With PET-OMAD-S (machine-learned potential), we obtain for MgIn2GeN4 (Pmm2, orthorhombic) a formation energy from the elements of -0.11 eV/atom. Calculations on MnIrCoSn (F-43m, cubic) with r2SCAN yield a magnetic moment per atom of 1.28 μ_B/atom. Calculations on Mg4Sn3Se5Te2 (R3m, rhombohedral) with SevenNet-l3i5 (machine-learned potential) yield a mean atomic volume of 25.4 Å³/atom. With MACE-MPA-0 (machine-learned potential), we obtain for yttrium orthovanadate (YVO4) (I4_1/amd, tetragonal) a B0 of 132 GPa. Measurements on it find a bulk modulus of 138 GPa. With r2SCAN, we obtain for Pd5Cu3 (P4/mmm) a mean atomic volume of 13.7 Å³/atom. With rVV10, we obtain for COSe (R3m, rhombohedral) an elastic tensor component C33 of 42.83 GPa, an elastic tensor component C44 of 3.07 GPa and a Hill-averaged Poisson ratio of 0.273. Calculations on Ta3W2Mo3 (Pmmm, orthorhombic) with MACE-MPA-0 (machine-learned potential) yield a formation energy from the elements of -0.12 eV/atom. With r2SCAN, we obtain for HfNi4S4 (I-42m, tetragonal) (-0.5% biaxial strain in the (110) plane) a D(E) averaged from about 0.2 eV below to about 0.2 eV above EF of 0.830 states/eV per atom, a strain energy of 0.333 meV atom⁻¹ and an average of the two in-plane principal stresses (tension taken as positive) of -0.666 GPa. Calculations on B7AlAs2Sb6 (Pm, monoclinic) with PBEsol yield a D(E) averaged from about 0.4 eV below to about 0.4 eV above EF of 0.086 states/eV per atom. With WC, we obtain for Na4K2I5Cl (C2/m) a calculated minimum vertical band gap of 3.551 eV. With HISS, we obtain for MgCd2Cu2O5 (Cm, monoclinic) (remark: not the ground state) a mean atomic volume of 12.4 Å³/atom. With HSE03, we obtain for PtNiAl2 (I-4m2) a mean atomic volume of 13.2 Å³/atom. With HSE06+D3, we obtain for C10H6Cl2N2S2 (P-1, triclinic) (at 1 GPa) a lattice parameter a of 6.069 angstrom, a cell length b of 7.294 angstrom, a lattice constant c of 12.36 angstrom, a crystal density of 1.815 g/cm^3, a mean nearest-neighbour distance of 1.297 angstrom and a shortest N–neighbor distance in the first coordination shell of 1.291 angstrom. With r2SCAN, we obtain for CaO6Br2 (C2/c, monoclinic) a B0 of 36 GPa. With rVV10, we obtain for C3H6N2S (P2_1/c, monoclinic) (at 2 GPa) a softest optical mode frequency at q = 0 (negative if unstable) of 26.97 cm-1. Calculations on Ag2MgZrSeS3 (Pm, monoclinic) with PBEsol (remark: doubtful) yield a static k value of 33.6. With r2SCAN, we obtain for SrAsH (R3m, rhombohedral) (+1.5% biaxial strain in the (0001) plane, other dimensions held) a directional harmonic mean hole mass ⟨1/mh*⟩⁻¹ of 0.294 m_0, a median photon energy of the optical transitions of 4.629 eV, a strain energy of 2.647 meV atom⁻¹ and an average of the two in-plane principal stresses (tension taken as positive) of 1.298 GPa. With SevenNet-0 (machine-learned potential), we obtain for IrNi6Cu (P4/mmm) a B0 of 231 GPa. With PBEsol, we obtain for ordered Cu2Cd0.5Hg0.5Cl4 (Amm2, orthorhombic) (on the lattice of Cu4CdHgBr8) (remark: doubtful: the gap is so narrow that the bands may be inverted) a conduction-band effective mass of 0.21 m_0. With r2SCAN+rVV10, we obtain for PbNS3 (R-3, rhombohedral) a calculated E_gap of 0.00 eV. With PET-OMat-S (machine-learned potential), we obtain for Mn2SnSe4 (I-42m, tetragonal) (remark: doubtful: it relaxed to a cell whose proportions differ from the given one's by over 8%) a GH of 11.31 GPa, an E_Hill of 29.34 GPa, a Hill-averaged Poisson ratio of 0.297, a speed of sound (longitudinal, polycrystalline) of 2.945 km/s, an aggregate shear-wave velocity VS of 1.582 km/s and a Debye temperature from elastic wave velocities of 172.0 K. Calculations on C20H16Br2 (P-1, triclinic) (+1.5% biaxial strain in the (001) plane) with HISS yield a conduction-band effective mass of 1.74 m_0. Calculations on ReNiSn (F-43m, cubic) (on the lattice of MnNiSn) with WC yield a D(E) averaged from about 0.2 eV below to about 0.2 eV above EF of 1.373 states/eV per atom, a mean magnitude of the group velocity on the Fermi surface of 2.015 10⁵ m/s, a near-EF spin polarization of -39.55 % and a largest local magnetic moment (spin contribution) of 1.278 μ_B. Calculations on CdSe2 (Fm-3m, cubic) with LDA yield a D(E) averaged from about 0.2 eV below to about 0.2 eV above EF of 0.740 states/eV per atom and a mean magnitude of the group velocity on the Fermi surface of 7.118 10⁵ m/s.